## rhombohedral Sc2FeCo3 [R-3m]
DFT-HSE06 results
magnetic moment: 0.86 μB/atom